| Compound | Symmetry | Functional | Remark | Result |
|---|---|---|---|---|
| ScBiO4 | P2/c, #13 | DFT-r2SCAN | - | CBM effective mass 0.40 mₑ |
| BeZn3Se4 | P-43m, #215 | PBEsol+D3 | - | calculated band gap 1.98 eV |
| BaBeSnO4 | Cm | MACE-MPA-0 (machine-learned potential) | without LO-TO splitting | highest-frequency Γ mode without LO–TO splitting 766 cm-1 |
| NiIn2 | I4/mcm, #140 | DFT-r2SCAN | - | enthalpy of formation -0.14 eV atom⁻¹ |